With BEEF-vdW + harmonic transition-state theory on rescaled rev-vdW-DF2 geometries and vibrations, we obtain for outward diffusion of H at the Ir(111) surface (the most weakly bound atom of an adsorbed layer of 10.3 H atoms/nm² (6 per cell), with the others left on the surface, from its most stable site up to 2.15 Å deep to that on the surface, no tunneling) (remark: not checked against measurements; metastable, as a structure with another adatom moved lies lower; a lower route may have been missed; the saddle leads to a state with another adatom moved) a decadic logarithm of the 200 °C rate coefficient in s⁻¹ of 12.8, a decadic logarithm of the 300 °C rate coefficient in s⁻¹ of 12.9 and a decadic logarithm of the 400 °C rate coefficient in s⁻¹ of 12.9.
Calculations on a C atom (bonded to O, and to 3 Mo of the surface) of intact adsorbed CO on bare Mo(110) slab (0.89 nm⁻² coverage) with PBEsol ΔSCF on r²SCAN+rVV10 geometries yield a C 1s BE (vs. E_F, one-point calibration to experiment) of 284.81 eV.